Computed values

crystal  space group  system  expt.  functional  remark  E_form [eV atom⁻¹]
tetragonal ordered Zr0.5Ti0.5Nb2Cd  P-4m2  periodic 1/1 multilayer  -  SevenNet-l3i5 (machine-learned potential)  -  0.07
IrFe2Co2Ni  P21  2 + 2 superlattice  -  PBEsol  -  0.03
Mg2Cd4AlGa  Amm2  1 + 1 superlattice  -  PET-OMAD-S (machine-learned potential)  -  -0.03
MgGeP2  R3m  -  -  PET-MAD-S 1.6 (machine-learned potential)  -  -0.26
monoclinic ZrSnS2Te2  Cc  -  -  rSCAN  doubtful: it includes the strain energy of another functional's geometry  -0.81
orthorhombic TiNiPt2AlGa  Pmm2  periodic 2/2 multilayer  -  r²SCAN+rVV10  doubtful: it includes the strain energy of another functional's geometry  -0.70
monoclinic intermetallic Ni2GaSnAl  P2/c  periodic 2/2 multilayer  -  PET-OMat-S (machine-learned potential)  -  -0.35
monoclinic U2SOTe2  P2_1/m  periodic 2/2 multilayer  -  SevenNet-l3i5 (machine-learned potential)  -  -1.53
tetragonal ordered Fe2TiSi0.5Ge0.5  P4/nmm  periodic 2/2 multilayer  -  r²SCAN  -  -0.42
MgSiO3 post-perovskite  -  -  MgSiO3 (orthoenstatite, Pbca): formation enthalpy -1546.3 kJ/mol (298 K, calorimetry)  LDA  doubtful: it includes the strain energy of another functional's geometry  -3.17
BaGa3Ge  I4mm  -  -  PBEsol  -  -0.44
tetragonal Hf2Zr2CN2  I-4m2  periodic 1/1 multilayer  -  r²SCAN  -  -1.43
tetragonal intermetallic MgTaPtAu  P4mm  periodic 3/3 multilayer  -  r²SCAN  -  -0.54
rhombohedral tungsten boride WB2  R-3m  -  -  MACE-MPA-0 (machine-learned potential)  -  -0.36
trigonal ordered HfZrCSe0.5S0.5  P3m1  periodic 2/2 multilayer  -  PET-OMAD-S (machine-learned potential)  -  -1.39
SnPbMg2Se2Te2  P3m1  1 + 1 superlattice  -  PET-OMat-S (machine-learned potential)  -  -0.67